Simulation summary

GGA-PBE run on Mg2SnSiN4 in I-4, (100) surface, 11.8 Å film finished: electron affinity = 4.77 eV
r²SCAN run on NbVO4 in I41md, (110) surface, 4.7 Å film finished: electron affinity = 4.86 eV
rev-vdW-DF2 run on AsBrCr in P3m1, 2D sheet, 1 ML (remark: doubtful) finished: electron affinity = 5.01 eV
GGA-PBE run on ordered HgS0.5Se0.5 in Cm, (010) facet, 8.5 Å thin film finished: electron affinity = 4.55 eV
HSE run on ordered InTe0.5Se0.5 in R3m, 2D sheet, 1 ML (remark: doubtful) finished: electron affinity = 4.15 eV
GGA-PBEsol run on indium mononitride (InN), (10-10)-oriented film, thickness ≈ 12 Å, Ga substituted for the outermost In finished: electron affinity = 5.12 eV
HSE run on ordered Al0.5Ga0.5Te0.5Se0.25S0.25, 2D sheet (remark: doubtful) finished: electron affinity = 3.48 eV
HSE06@PBE run on lonsdaleite (C) in P63/mmc, (0001) surface, 10.4 Å film, hydrogen-capped finished: electron affinity = 0.69 eV
r2SCAN+D3(BJ) run on ZnInAlO4 in R3m, (11-20) surface, 8.2 Å film finished: electron affinity = 3.95 eV
r²SCAN run on cubic dimagnesium silicide, (111) facet, 18.3 Å thin film finished: electron affinity = 2.68 eV
r2SCAN+D4 run on alpha-mercury diiodide, 2D sheet, 2 layers thick finished: electron affinity = 4.46 eV
HSE06@PBE run on CdH2O2 in P-3m1, 2D sheet, 2 layers thick finished: electron affinity = 1.98 eV
r2SCAN+D3(BJ) run on PtSSe in P21/m, 2D sheet, 1 ML finished: electron affinity = 4.45 eV
SCAN run on ditantalum pentoxide (Ta2O5) in Cmmm, (010) facet, 13.0 Å thin film finished: electron affinity = 4.64 eV; vs experimental value: Ta2O5 (phase not stated): electron affinity 3.3 eV
GGA-PBE run on Sb2Te3, neutral Te vacancy (6-fold site) in a sheet, 35-atom cell (remark: doubtful) finished: electron affinity = 4.37 eV
optB88-vdW run on SSeW in P-3m1, 2D sheet, 1 ML (remark: doubtful) finished: electron affinity = 3.41 eV
r²SCAN run on β-Sn3N4 in P63/m, (0001) surface, 3.5 Å film finished: electron affinity = 4.89 eV
HSE06@PBE run on sapphire (aluminum(III) oxide), (0001) facet, 6.5 Å thin film finished: electron affinity = 1.55 eV; vs experimental value: Al2O3 (phase not stated): electron affinity 1.92 eV
r2SCAN+D4 run on dilithium metasilicate (Li2SiO3) in Cmc21, (110) facet, 4.6 Å thin film finished: electron affinity = 2.08 eV
GGA-PBE run on GeSb2Se2Te2, 2D sheet (remark: doubtful) finished: electron affinity = 4.57 eV
HSE run on InAs, (110) film, about 13 Å thick, with Sb for the outermost As finished: electron affinity = 3.88 eV
GGA-PBE run on BrCaPSr in P4/mmm, (110) facet, 6.1 Å thin film finished: electron affinity = 2.02 eV
PBE+D3(BJ) run on GeI2Y2 in R-3m, 2D sheet, 2 layers thick finished: electron affinity = 4.37 eV
GGA-PBE run on Cd2Sb2Sr in P-3m1, (11-20) facet, 7.2 Å thin film finished: electron affinity = 3.65 eV
HSE06@PBE run on beta-GaSe in P63/mmc, sheet, 2 layers finished: electron affinity = 3.62 eV; vs experimental value: GaSe (phase not stated): electron affinity 3.35 eV
r²SCAN run on B2NP in R3m, (11-20) facet, 10.1 Å thin film finished: electron affinity = 4.68 eV
DFT-LDA run on 2H-tungsten(IV) telluride, 2D sheet, 2 layers thick finished: electron affinity = 3.88 eV
GGA-PBEsol run on ordered Ga0.8Al0.2P in R3m, (11-20) facet, 3.8 Å thin film finished: electron affinity = 3.84 eV
GGA-PBEsol run on Cl3HRb4 in P4/mmm, (110) facet, 9.7 Å thin film finished: electron affinity = 0.95 eV
HSE06@PBE run on hexagonal lanthanum oxysulphide, (11-20) facet, 6.0 Å thin film finished: electron affinity = 1.30 eV
HSE06@PBE run on Ca3S2Se in P-6m2, (11-20) facet, 6.0 Å thin film finished: electron affinity = 2.26 eV
r2SCAN+D3(BJ)-ATM run on BO4Sb in I41/amd, (110) facet, 8.9 Å thin film finished: electron affinity = 6.30 eV